Simulation summary

The neutral V(Ni) defect in PuNi2Si2 (I4/mmm) (40-atom cell, from the pure elements) was studied in MACE-MPA-0 (machine-learned potential), where its defect formation enthalpy ΔHf equals 1.6 eV. CsLiSeO4 (F-43m) was studied in GGA-PBEsol, where its heat of formation equals -1.5 eV per atom. A slab cut parallel to the (110) plane of PdNi4 (about 9 Å thick ({100} on the underlying cubic axes), with Fe for the outermost Pd) was studied in HISS, where its computed bandgap equals 0.0 eV. Within GGA-PBEsol, a slab cut parallel to the (101) plane of CaCl2 (about 14 Å thick, with F for the outermost Cl) is found to have a CBM depth below vacuum of 1.1 eV. Ti substituting for Zr (9-fold site) in Zr3Ga5 (Cmcm) (1 in 12) was studied in HSE06 hybrid DFT, where its DOS near EF (about ±0.4 eV) equals 0.305 states/eV per atom. Within GGA-PBEsol, the O(S) defect in a sheet of ordered MoS0.5SeTe0.5 (1 in 6) (remark: doubtful) is found to have a CBM depth below vacuum of 4.0 eV. CaLa2HfO6 (P21/c) was studied in SevenNet-l3i5 (machine-learned potential), where its bulk modulus B equals 127 GPa. Within GGA-PBEsol, the (110) surface of SrCaAg2 (P4/mmm) (5.3 Å film) is found to have a γ_surf of 0.6 J m⁻². Within GGA-PBEsol, the FePd3 (11-20) surface (R-3m) (5.4 Å film) is found to have a magnetization M of 1.0 μ_B/atom. the CsBiSTe (11-20) surface (R3m) (13.0 Å film) was studied in sX-LDA, where its CBM depth below vacuum equals 2.5 eV. Within PET-OMAD-S (machine-learned potential), the (010) surface of MoRuGe4 (P21/m) (5.2 Å film) is found to have a γ_surf of 1.6 J m⁻². Within r2SCAN meta-GGA, a slab cut parallel to the (10-10) plane of Ti3In (about 10 Å thick, with Al for the outermost In) is found to have a magnetization M of 0.5 μ_B/atom. Within BEEF-vdW, Ti4Rh8NiPd3 (I4/mmm) (remark: doubtful: it includes the strain energy of another functional's geometry) is found to have an enthalpy of mixing ΔH_mix from the P4/mmm end members TiRh2Ni and TiRh2Pd of 2.547 meV atom⁻¹. GdCu4Ga (F-43m) was studied in GGA-PBEsol, where its magnetization M equals 1.2 μ_B/atom. the V4MoPt5 (110) surface (P4/mmm) (3.8 Å film) was studied in HSE06 hybrid DFT, where its work function Φ equals 4.8 eV. the Ga3Al2N2P3 (100) surface (I-4m2) (7.2 Å film) was studied in HSE06 hybrid DFT, where its IP equals 5.3 eV. Sb8Te3 (C2/m) was studied in HSE06+D3(BJ), where its DOS near EF (about ±0.4 eV) equals 0.117 states/eV per atom. Within GGA-PBEsol, Mg2Rh2Al (P4/mbm) is found to have a DOS near EF (about ±0.4 eV) of 0.280 states/eV per atom. the CaFeO2Cl (100) surface (C2/m) (4.7 Å film) was studied in PBEsol+DMFT (remark: not the ground state), where its max. long-lived d moment (PM state) equals 4.652 μ_B and its largest instantaneous d-shell magnetic moment equals 4.684 μ_B. Within HSE06 hybrid DFT, Zr substituting for Sc in ScPt2Ag (I4/mmm) (1 in 8) is found to have a substitution energy E_sub of 0.1 eV. the Ti3GaC (101) surface (P4/mbm) (11.8 Å film) was studied in HISS (remark: doubtful: it includes the strain energy of another functional's geometry), where its γ_surf equals 2.7 J m⁻². Within r2SCAN+SOC, CsTlZn2Sb2 (P-3m1) is found to have a computed bandgap of 0.5 eV. ordered Y2GaSn1.5Ge0.5 (Cm) was studied in HSEsol, where its computed bandgap equals 0.0 eV. Within GGA-PBEsol, the Co2Ni (001) surface (I41/amd) (15.5 Å film) is found to have a mean distance to the closest neighbouring atom of 2.418 Å, a slab thickness d between the centres of the outermost atoms of 13.67 Å and a minimum atomic pair distance r_min of 2.390 Å.